DFT results

formula  system  method  remark  result
phenol adsorbed on α-cristobalite SiO2(101) with 2.4 OSiMe3 and 2.4 OH per nm²  undissociated, 0.61 molecules/nm²  HSE06-D3//r²SCAN+rVV10  not checked against measurements; distant slab atoms move, so it may depend on the cell's size; one of several forms of this termination  binding energy to the surface (negative if bound) -0.93 eV
AlMe3 adsorbed on bare bixbyite Y2O3(111)  undissociated, 0.52 molecules/nm²  RPBE-D3//r²SCAN+rVV10  not checked against measurements; counts from the monomer, though the vapour can be largely dimers  binding energy to the surface (negative if bound) -2.46 eV
adsorbed CO on Rh(111) with preadsorbed O at 4.0 atoms/nm²  supercell area of 1.01 nm²  rev-vdW-DF2  this method missed its lab check on clean surfaces; the search may have missed a lower arrangement of the layer  ΔE_ads (negative for stable adsorption) -1.92 eV; adsorption energy relative to that on the clean surface (positive = destabilized) 0.18 eV
adsorbed BCl3 on the clean p(2×2)-reconstructed Si0.5Ge0.5(100) surface with buckled dimers  undissociated, 0.82 molecules/nm²  r²SCAN+rVV10  this method missed its lab check; one random arrangement of the alloy; at best metastable, as a reacted form is lower in r2SCAN+rVV10  binding energy to the surface (negative if bound) -0.43 eV
AlCl adsorbed on Al/Co-terminated CoAl(110)  -  RPBE//rev-vdW-DF2  the same calculation in rev-vdW-DF2 missed its lab check  ΔE_ads (negative for stable adsorption) -2.64 eV; E_form (ref. Al(s), HCl(g), H2(g)) -2.30 eV
adsorbed H2 on Ru(0001) with preadsorbed Cl at 6.9 atoms/nm²  supercell area of 1.02 nm²  optB88-vdW//rev-vdW-DF2  the same calculation in rev-vdW-DF2 missed its lab check on clean surfaces  ΔE_ads (negative for stable adsorption) -0.07 eV
HfCl4 adsorbed on bare rutile-phase GeO2(110)  undissociated, 0.93 molecules/nm²  r²SCAN+rVV10  not checked against measurements; depends on the slab's thickness  binding energy to the surface (negative if bound) -2.31 eV
AlMe2Cl adsorbed on chlorinated α-Al2O3(0001), with 5.1 terminal Cl and 5.1 bridging OH per nm²  undissociated, 0.73 molecules/nm²  rev-vdW-DF2//r²SCAN+rVV10  not checked against measurements; counts from the monomer, though the vapour can be largely dimers  binding energy to the surface (negative if bound) -0.70 eV
SiMe4 adsorbed on fluorinated β-Ga2O3(010), with 2.9 terminal F and 8.7 bridging F per nm²  undissociated, 0.73 molecules/nm²  HSE06-D3//r²SCAN+rVV10  not checked against measurements; the surface is metastable, as it has a lower form; a bond of the surface opens  binding energy to the surface (negative if bound) -0.85 eV
F atom adsorbed on Ir(211) at a CO precoverage of 7.3 nm⁻²  supercell area of 1.09 nm²  optB88-vdW//rev-vdW-DF2  the same calculation in rev-vdW-DF2 missed its lab check on clean surfaces; the layer rearranges into a lower form than its reference  ΔE_ads (negative for stable adsorption) -3.82 eV; adsorption energy relative to that on the clean surface (positive = destabilized) 0.40 eV
atomic O adsorbed on fluorinated wurtzite ZnO(0001), with 5.6 bridging F per nm²  coverage 0.92 per nm²  rev-vdW-DF2//r²SCAN+rVV10  not checked against measurements; the slab has an unscreened polarization field; a bond of the surface opens  binding energy to the surface (negative if bound) -2.27 eV; adsorption energy relative to ½ O2 0.82 eV
atomic F adsorbed on a free monolayer of h-BN  coverage 0.74 per nm²  rev-vdW-DF2//r²SCAN+rVV10  not checked against measurements; the gap nearly closes, so it's sensitive to the cell and method  binding energy to the surface (negative if bound) -1.96 eV; adsorption energy relative to ½ F2 -0.78 eV
butanal adsorbed on 4H-SiC(0001), with one OH on each top Si atom  undissociated, 1.02 molecules/nm²  rev-vdW-DF2//r²SCAN+rVV10  not checked against measurements; an idealized termination  binding energy to the surface (negative if bound) -0.42 eV
ZnEt2 adsorbed on fluorinated monoclinic ZrO2(-111), with 18.0 F per nm²  undissociated, 0.75 molecules/nm²  r²SCAN+rVV10  not checked against measurements; the surface is metastable, as it has a lower form; a bond of the surface opens  binding energy to the surface (negative if bound) -0.65 eV
SiH4 on a (2×1)-O overlayer at threefold hollows on Mo(110), θ_O = 1/2 ML  undissociated, 0.89 molecules/nm²  RPA@PBEsol//r²SCAN+rVV10  not checked against measurements; at best metastable, as a reacted form is lower in r2SCAN+rVV10  binding energy to the surface (negative if bound) -0.28 eV
SiMe3(NEt2) adsorbed on bare α-MoO3(010)  undissociated, 0.77 molecules/nm²  RPBE-D3//r²SCAN+rVV10  not checked against measurements; the gap nearly closes, so it's sensitive to the cell and method; at best metastable, as a reacted form is lower in r2SCAN+rVV10  binding energy to the surface (negative if bound) -0.91 eV